Calculated properties

formula & system & theory & remark & thermodynamic threshold (T = 0 K) [eV] \\
\hline
the gas-phase dissociative electron attachment e⁻ + Ga(NCO) → Ga + NCO⁻ & - & r²SCAN-D4//ωB97X-D3(BJ) & not checked against measurements & 1.22 \\
the gas-phase ion-pair formation e⁻ + CF3SH → CF3⁺ + SH⁻ + e⁻ & parent molecule: trifluoromethanethiol & CCSD(T)//ωB97X-D3(BJ) & not checked against measurements & 10.06 \\
electron-impact fragmentation of GeHF$_{2}$ gas into the cation GeHF⁺ and the atomic anion F⁻ & - & B2GP-PLYP-D3(BJ)//ωB97X-D3(BJ) & not checked against measurements & 10.18 \\
gas-phase dissociative electron attachment e⁻ + MoO2(OiPr) → MoO2 + OiPr⁻ & - & r²SCAN-D4//ωB97X-D3(BJ) & not checked against measurements & 2.82 \\
gas-phase ion-pair formation e⁻ + ZrCpH2 → ZrCpH⁺ + H⁻ + e⁻ & - & ωB97M-V//ωB97X-D3(BJ) & not checked against measurements & 8.21 \\
gas-phase dissociative ionization e⁻ + GeF4(NMe3) → GeF3(NMe3) + F⁺ + 2 e⁻ & - & r²SCAN-D4//ωB97X-D3(BJ) & not checked against measurements & 22.70 \\
gas-phase dissociative ionization e⁻ + Si(tBu)F3 → Si(tBu)F2 + F⁺ + 2 e⁻ & - & PBE0-D3(BJ)//ωB97X-D3(BJ) & not checked against measurements & 24.16 \\
the gas-phase dissociative electron attachment e⁻ + WF4(NH2) → WF3(NH2) + F⁻ & - & ωB97M-V//ωB97X-D3(BJ) & not checked against measurements & 1.92 \\
dissociative electron capture by gaseous POCl$_{3}$ to give POCl$_{2}$ + Cl⁻ & - & B2GP-PLYP-D3(BJ)//ωB97X-D3(BJ) & not checked against measurements & 0.09 \\
gas-phase ion-pair formation e⁻ + MoCpH2 → MoH2⁺ (rearranged) + Cp⁻ + e⁻ & - & CCSD(T)//ωB97X-D3(BJ) & not checked against measurements & 8.80 \\
dissociative ionization of gas-phase IrF$_{2}$Cl$_{2}$ by electron impact to give IrF$_{2}$Cl⁺ + Cl + 2e⁻ & - & ωB97M-V//ωB97X-D3(BJ) & not checked against measurements; a ground state's spin is unsure & 12.91 \\
gas-phase dissociative ionization e⁻ + Cu(NEt2) → Cu⁺ + NEt2 + 2 e⁻ & - & B2GP-PLYP-D3(BJ)//ωB97X-D3(BJ) & not checked against measurements & 9.86 \\
gas-phase dissociative ionization e⁻ + GeMe(OH)2 → GeMe(OH)⁺ + OH + 2 e⁻ & - & r²SCAN-D4//ωB97X-D3(BJ) & not checked against measurements & 11.14 \\
electron-impact fragmentation of RhOF$_{2}$ gas into the cation RhF$_{2}$⁺ and the atomic anion O⁻ & - & CCSD(T)//ωB97X-D3(BJ) & not checked against measurements; some of this molecule's thresholds have a large triples correction & 12.70 \\
the gas-phase dissociative ionization e⁻ + MoOClI → MoClI + O⁺ + 2 e⁻ & - & B2GP-PLYP-D3(BJ)//ωB97X-D3(BJ) & not checked against measurements & 20.53 \\
gas-phase ion-pair formation e⁻ + GeCl4(py) → GeCl3(py)⁺ + Cl⁻ + e⁻ & py: pyridine & PBE0-D3(BJ)//ωB97X-D3(BJ) & not checked against measurements & 5.56 \\